Calculated properties

formula, symmetry, functional, remark, formation energy [eV per atom], measured
InAlCl6, C2, PET-MAD-S 1.6+D3(BJ) (machine-learned potential), -, -1.65, -
Lu5Mn2C7, Cmmm, GGA-PBE, -, -0.35, -
Co5SnAs2, Immm, MACE-MPA-0 (machine-learned potential), -, -0.10, -
Al3Rh2, "I4/mmm, no. 139", LAK, -, -0.91, -
MoWPt4, C2/m, vdW-DF-C09, doubtful: it includes the strain energy of another functional's geometry, -0.38, -
ordered Hf2CTe0.5Se0.5, "P-6m2, no. 187", r²SCAN+rVV10, -, -1.19, -
CsNaMnH6, F-43m, MACE-MPA-0 (machine-learned potential), -, -0.09, -
MnNi12Pt3, "P4/mmm, no. 123", GGA-PBEsol, -, -0.06, -
SrTiO3 (strontium titanium oxide), "R-3c, no. 167", MS-B86bl, -, -3.08, SrTiO3 (Pm-3m): formation enthalpy = -398.9 kcal/mol
AgF7In2, "R-3m, no. 166", SevenNet-0 (machine-learned potential), -, -2.13, -
Be4FeSi, F-43m, BEEF-vdW, -, -0.22, -
La2Mn3Sn4Zn, "P-4m2, no. 115", BEEF-vdW, not the ground state; doubtful: it includes the strain energy of another functional's geometry, -0.25, -
Au2MgSeSiTe3, "P1, no. 1", DFT-LDA, doubtful: it includes the strain energy of another functional's geometry, -0.18, -
ordered PbSnS1.5Te0.5, "Cm, no. 8", DFT-LDA, doubtful: it includes the strain energy of another functional's geometry, -0.50, -
FeGeIr2, "Fm-3m, no. 225", DFT-LDA, doubtful: it includes the strain energy of another functional's geometry, 0.07, -
LaAu4Ag, F-43m, SCAN, doubtful: it includes the strain energy of another functional's geometry, -0.56, -